DFT results

formula	space group	method	result
SnGeSi4	Imm2	PBEsol	arithmetic mean of the Voigt and Reuss shear moduli 50.25 GPa; Young's modulus (Voigt–Reuss–Hill average) 124.1 GPa; VRH Poisson's ratio 0.235; empirically estimated Vickers hardness 7.588 GPa; longitudinal sound velocity vl (polycrystalline) 6.229 km/s; vt (polycrystal) 3.665 km/s
Sn5S7Se3	Cm	PET-OMAD-S+D3(BJ) (machine-learned potential)	arithmetic mean of the Voigt and Reuss shear moduli 23.85 GPa; Young's modulus (Voigt–Reuss–Hill average) 60.34 GPa; VRH Poisson's ratio 0.265
Mg3Zn2CdS3Se3	P31m	r2SCAN+D3(BJ)-ATM	arithmetic mean of the Voigt and Reuss shear moduli 21.24 GPa; Young's modulus (Voigt–Reuss–Hill average) 57.13 GPa; frequency of the highest optical mode at Γ in the computed cell 348.9 1/cm; MgZnSSe–MgCdSSe mixing energy (P3m1 endmembers as reference) -5.271 meV per atom; VRH Poisson's ratio 0.345; longitudinal sound velocity vl (polycrystalline) 4.836 km/s
Zn6Cd2S6TeSe	Pm	Stillinger-Weber (force field)	arithmetic mean of the Voigt and Reuss shear moduli 37.07 GPa; Young's modulus (Voigt–Reuss–Hill average) 96.83 GPa; frequency of the highest optical mode at Γ in the computed cell 447.3 1/cm; CdZn3S3Se–CdZn3S3Te mixing energy (R3m endmembers as reference) 1.527 meV per atom; VRH Poisson's ratio 0.306; longitudinal sound velocity vl (polycrystalline) 5.322 km/s
Bi4AsTe2Se2Br	Cm	PET-OMat-S+D3(BJ) (machine-learned potential)	arithmetic mean of the Voigt and Reuss shear moduli 14.77 GPa; Young's modulus (Voigt–Reuss–Hill average) 37.98 GPa; frequency of the highest optical mode at Γ in the computed cell 170.6 1/cm; Bi4AsTe4Br–Bi4AsSe4Br mixing energy (C2/m endmembers as reference) 1.388 meV per atom
Ga3AlZnCdO8	R3m	MACE-MPA-0 (machine-learned potential)	arithmetic mean of the Voigt and Reuss shear moduli 64.41 GPa; Young's modulus (Voigt–Reuss–Hill average) 170.5 GPa; frequency of the highest optical mode at Γ in the computed cell 717.6 1/cm; CdZnGa4O8–CdZnAl4O8 mixing energy (F-43m endmembers as reference) 4.652 meV per atom; VRH Poisson's ratio 0.324; longitudinal sound velocity vl (polycrystalline) 6.529 km/s
MgCaH4	P2_1/m	MACE-MPA-0 (machine-learned potential)	arithmetic mean of the Voigt and Reuss shear moduli 22.95 GPa; Young's modulus (Voigt–Reuss–Hill average) 58.18 GPa; VRH Poisson's ratio 0.268; longitudinal sound velocity vl (polycrystalline) 6.430 km/s; vt (polycrystal) 3.622 km/s; θD from the mean sound velocity 542.3 K
Ru3NiSi8	Pm-3m	PET-OMat-S (machine-learned potential)	arithmetic mean of the Voigt and Reuss shear moduli 50.83 GPa; Young's modulus (Voigt–Reuss–Hill average) 137.9 GPa; frequency of the highest optical mode at Γ in the computed cell 364.4 1/cm; NiSi2–RuSi2 mixing energy (Fm-3m endmembers as reference) -19.09 meV per atom
Ni2WMoTi4Si8	Cm	PET-OMat-S (machine-learned potential)	arithmetic mean of the Voigt and Reuss shear moduli 68.17 GPa; Young's modulus (Voigt–Reuss–Hill average) 178.6 GPa; frequency of the highest optical mode at Γ in the computed cell 467.2 1/cm; Ti2MoNiSi4–Ti2WNiSi4 mixing energy (Pm endmembers as reference) -0.416 meV per atom
Mg4SnSiO8	F-43m	PBE	arithmetic mean of the Voigt and Reuss shear moduli 75.22 GPa; Young's modulus (Voigt–Reuss–Hill average) 191.7 GPa; frequency of the highest optical mode at Γ in the computed cell 749.1 1/cm; Mg2SiO4–Mg2SnO4 mixing energy (Fd-3m endmembers as reference) 35.38 meV per atom
Al4PN3	P-43m	PBE	arithmetic mean of the Voigt and Reuss shear moduli 80.97 GPa; Young's modulus (Voigt–Reuss–Hill average) 204.2 GPa; frequency of the highest optical mode at Γ in the computed cell 566.4 1/cm; AlN–AlP mixing energy (F-43m endmembers as reference) 278.6 meV per atom; VRH Poisson's ratio 0.261; empirically estimated Vickers hardness 12.23 GPa
GaAlIn6Te7S	Cm	MACE-MPA-0 (machine-learned potential)	arithmetic mean of the Voigt and Reuss shear moduli 11.08 GPa; Young's modulus (Voigt–Reuss–Hill average) 27.73 GPa; frequency of the highest optical mode at Γ in the computed cell 301.8 1/cm; In6Ga2Te7S–In6Al2Te7S mixing energy (Amm2 endmembers as reference) -8.241 meV per atom; VRH Poisson's ratio 0.251; longitudinal sound velocity vl (polycrystalline) 2.489 km/s
TaTiGe2Si2	C2	PET-MAD-S 1.6 (machine-learned potential)	arithmetic mean of the Voigt and Reuss shear moduli 109.1 GPa; Young's modulus (Voigt–Reuss–Hill average) 261.2 GPa
AlNbHfC	P-3m1	PET-OMAD-S (machine-learned potential)	arithmetic mean of the Voigt and Reuss shear moduli 95.36 GPa; Young's modulus (Voigt–Reuss–Hill average) 233.9 GPa; C11 258.6 GPa; C12 75.66 GPa; C13 90.57 GPa; C33 251.8 GPa
TiSn3O8	C222	PBE	arithmetic mean of the Voigt and Reuss shear moduli 48.56 GPa; Young's modulus (Voigt–Reuss–Hill average) 131.6 GPa; SnO2–TiO2 mixing energy (I41/amd endmembers as reference) 15.60 meV per atom; VRH Poisson's ratio 0.355; longitudinal sound velocity vl (polycrystalline) 6.312 km/s; vt (polycrystal) 2.996 km/s
GaInSSe	P-6m2	SevenNet-0+D3(BJ) (machine-learned potential)	arithmetic mean of the Voigt and Reuss shear moduli 15.87 GPa; Young's modulus (Voigt–Reuss–Hill average) 41.28 GPa; C11 81.60 GPa; C12 31.35 GPa; C13 12.23 GPa; C33 50.55 GPa